{"formula": "one Ga adatom on Si(111):Cl (one Cl on each surface Si)", "xc": "r2SCAN+rVV10", "remark": "may depend on the cell and k-mesh", "shortest distance to an Cl atom at the most stable adsorption site [Å]": 2.68, "adatom z coordinate at its ground-state site, with the clean surface's topmost atom at z = 0 [Å]": 1.44, "absolute Hirshfeld spin moment of the adatom at its most stable site [μ_B]": 0.00}